DFT results

Formula & Functional & Absolute value of the TS imaginary frequency [1/cm] & r‡(C···H), breaking [angstrom] & r‡(Si···C), breaking [angstrom] & Si···H separation in the TS structure for the nascent bond [angstrom] \\
\hline
gas-phase reaction SiEtCl3 → SiHCl3 + C2H4 & PBE0-D3(BJ) & 410 & 1.878 & 2.140 & 1.535 \\